Computed values

gas-phase ion-pair formation e⁻ + Fe(iPr-amd)2 → Fe(iPr-amd)⁺ + iPr-amd⁻ + e⁻, iPr-amd: N,N'-diisopropylacetamidinato
functional: r2SCAN-D4//ωB97X-D3(BJ)
remark: not checked against measurements
thermochemical threshold at 0 K: 8.01 eV